Calculated properties

We ran mBEEF on C3 Mo2 W1 [Amm2] and found that its density of states within about 0.2 eV of the Fermi energy is 0.182 states/eV per atom.
When Ge1 Si5 [I-4m2] (-2% uniaxial deformation along [110]) is calculated with GFN1-xTB (tight binding), the energy relative to the unstrained structure is 2.390 meV atom⁻¹ and the uniaxial normal stress (compression negative) is -1.678 GPa.
When Cs1 In1 S2 [I-4m2] is calculated with r2SCAN (remark: without LO-TO splitting), the highest Γ-point phonon frequency is 287 cm-1.
When Na3Ba2CaP2Sb [Amm2] is calculated with r2SCAN, the formation energy is -1.0 eV per atom.
We ran MACE-MPA-0 (machine-learned potential) on Ba3 Lu2 Se6 [I4/mmm] (remark: without LO-TO splitting) and found that its highest Γ-point phonon frequency is 221 cm-1.
When GaIn4As3Sb2 [R3m] is calculated with r2SCAN, the formation energy is -0.3 eV per atom.
When Ag1 Ca1 Y1 Zn1 [P4mm] is calculated with LAK (remark: doubtful), the density of states within about 0.2 eV of the Fermi energy is 0.563 states/eV per atom.
When O1 P2 Zr2 [C2/m] (-3% (100) biaxial strain, out-of-plane dimension fixed) is calculated with r2SCAN, the mean nearest-neighbour (NN) spacing is 2.244 Å, the shortest O–neighbor distance in the first coordination shell is 2.031 Å and the largest O–ligand distance in the first coordination shell is 2.125 Å.
When KHS [P21/m] is calculated with PBEsol+D3, the volume is 22 Å³/atom.
We ran EAM (force field) on Ni1 Pd4 [C2/m] and found that its volume is 14 Å³/atom.
When Ge1 Ru6 Si1 Zn4 [C2/m] is calculated with LDA (VWN), the density of states within about 0.4 eV of the Fermi energy is 0.975 states/eV per atom.
When Ga1 Pt1 Zr1 [P6_3/mmc] is calculated with r2SCAN+SOC, the density of states within about 0.2 eV of the Fermi energy is 0.554 states/eV per atom.
We ran PBEsol on YScO3 [P21/m] and found that its formation energy is -3.6 eV per atom.
When Ta2NiAu [P4mm] is calculated with r2SCAN-L, the density of states within about 0.2 eV of the Fermi energy is 0.652 states/eV per atom and the Fermi-surface average of v_F is 2.856 10⁵ m/s.
When Se1 Te1 Ti3 [Cmcm] is calculated with LDA, the volume is 20 Å³/atom.
We ran rVV10 on Pt1 S2 Te2 Ti1 [P3m1] (with the lattice vectors of SnPtS2Te2) and found that its lowest optical phonon frequency at Γ (imaginary shown as negative) is -146.4 cm-1.